Calculated properties

crystal & symmetry & case & method & remark & E_f [eV/atom] \\
\hline
Ti2AuAl & I4/mmm & - & r2SCAN & - & -0.5 \\
Ag3Mn3VSe8 & R-3m & - & PET-OMat-S (machine-learned potential) & - & -0.4 \\
WRhNi2 & P4/mmm & - & r2SCAN+rVV10 & - & 0.0 \\
La5AgSe8 & I-4 & - & BEEF-vdW & - & -1.8 \\
CaVS3 & Pnma & - & r2SCAN & - & -1.5 \\
Hf3TiC2S2 & P-3m1 & P-3m1 order with 20% unlike pairs & PBEsol & - & -1.4 \\
HZn2PO5 & P-1 & - & PBEsol & - & -1.8 \\
Ti2CSn & Ama2 & - & MACE-MPA-0 (machine-learned potential) & - & 0.3 \\
NbMo3CN3 & P3m1 & - & LAK & doubtful: it includes the strain energy of another functional's geometry & -0.5 \\
HfPo & P63/mmc & - & r2SCAN & - & -0.2 \\
TaW6Ru & P4/mmm & - & r2SCAN & - & 0.0 \\
Y4Sb3Bi & Cmmm & - & MS-PBEl & doubtful: it includes the strain energy of another functional's geometry & -1.2 \\
SrNi2Ga2 & P4/nmm & - & optB88-vdW & doubtful: it includes the strain energy of another functional's geometry & -0.4 \\
Sn2MgO3 & P21/m & - & r2SCAN+rVV10 & - & -1.8 \\
WPt4 & I4/m & - & PBEsol & - & -0.3 \\
Mg4PdCu3 & P4/mmm & - & SevenNet-0 (machine-learned potential) & - & -0.3 \\